Computed values

[r2SCAN+rVV10] VCo4Ga3 in Cmcm (remark: doubtful: it includes the strain energy of another functional's geometry): formation energy from the elements = -0.3 eV atom⁻¹
[PET-OMat-S (machine-learned potential)] Fe2InSe2 in I4/mmm: C44 = 19.29 GPa, polycrystalline Poisson's ratio ν (Hill average) = 0.189, polycrystalline longitudinal sound velocity = 2.705 km/s, transverse sound velocity v_t of the polycrystalline aggregate = 1.675 km/s, Debye temperature from elastic wave velocities = 201.0 K
[SevenNet-0 (machine-learned potential)] Au2SiTe3 in Cm: shear modulus (VRH average) = 5.82 GPa, aggregate Young's modulus Y (VRH) = 16.57 GPa, polycrystalline Poisson's ratio ν (Hill average) = 0.423, polycrystalline longitudinal sound velocity = 2.432 km/s, transverse sound velocity v_t of the polycrystalline aggregate = 0.888 km/s, Debye temperature from elastic wave velocities = 96.45 K
[HSE06] TiPtGe in P4/nmm (remark: doubtful: it includes the strain energy of another functional's geometry): formation energy from the elements = -0.7 eV atom⁻¹
[HSE06] MgGa2S4 (magnesium thiogallate) in R3m: theoretical direct band gap = 1.787 eV
[r2SCAN] PbTe2 in Pa-3: volume = 39 Å³/atom
[vdW-DF3-opt2] MgCd2HgS4 in I-42m: conduction-band effective mass = 0.13 m_e
[PBEsol] Nb2Ag in Fmmm: lowest zone-centre optic mode frequency (negative when imaginary) = 73.20 1/cm
[PBEsol+U] MnHgF2 in C2/m: total magnetic moment per atom = 0.0 Bohr magnetons per atom
[r2SCAN] WMn2Ge in P4/mmm, under biaxial strain of +1.5% in the (001) plane: a = 3.020 Å, lattice parameter c = 5.617 Å, crystal density = 11.87 g cm⁻³, average nearest-neighbor distance ⟨d_NN⟩ = 2.551 Å, shortest Mn–neighbor distance in the first coordination shell = 2.546 Å, distance from manganese to the furthest atom in its first coordination sphere = 3.020 Å
[MACE-MPA-0 (machine-learned potential)] Pt3Co3Ni4 in P3m1: volume = 13 Å³/atom
[PBEsol+SOC] BaSmPt4 in F-43m: total magnetic moment per atom = 1.0 Bohr magnetons per atom
[WC] FeCo5Ga2 in I4/mmm: N(E) within ~0.2 eV of E_F = 0.926 states/eV per atom, spin polarisation of the electronic states near the Fermi level = -57.40 %, maximum local spin moment = 2.689 μB
[HSE06] Ag4SnSiS6 in Cm: a = 7.151 Å, b lattice parameter = 11.95 Å, lattice parameter c = 7.166 Å, crystal density = 4.628 g cm⁻³, average nearest-neighbor distance ⟨d_NN⟩ = 2.328 Å, cell angle beta (conventional cell) = 115.5 deg
[HSE06] Ga5B3N7Sb in P3m1: N(E) within ~0.4 eV of E_F = 0.055 states/eV per atom
[LDA] In2SeS in R3m: formation energy from the elements = -0.5 eV atom⁻¹
[Stillinger-Weber (force field)] Cd2Zn2SeTe3 in Amm2: volume = 29 Å³/atom
[PET-OMat-S (machine-learned potential)] HgAsP in P3m1 (remark: doubtful: it relaxed to a cell whose proportions differ from the given one's by over 8%): lowest zone-centre optic mode frequency (negative when imaginary) = 11.35 1/cm
[LDA] Ag2CdGeTe4 in I-42m (remark: doubtful: it includes the strain energy of another functional's geometry): formation energy from the elements = -0.1 eV atom⁻¹
[BEEF-vdW] Sn3Ge3Pb2 in R3m: N(E) within ~0.2 eV of E_F = 0.133 states/eV per atom
[rVV10] C22H2F10O2Se3 in P-1 (remark: doubtful): hole eff. mass (directional harmonic avg.) = 6.810 m_e
[r2SCAN] Ag3PSe4 in Pmn21, under biaxial strain of +1.5% in the (001) plane: a = 8.072 Å, b lattice parameter = 7.447 Å, lattice parameter c = 6.582 Å, crystal density = 5.628 g cm⁻³, average nearest-neighbor distance ⟨d_NN⟩ = 2.382 Å, shortest Se–neighbor distance in the first coordination shell = 2.223 Å
[SevenNet-l3i5 (machine-learned potential)] Hf4NbC5 in I4/m: lowest zone-centre optic mode frequency (negative when imaginary) = 126.7 1/cm
[MS-B86bl] half-Heusler ErPdSb: total magnetic moment per atom = 1.0 Bohr magnetons per atom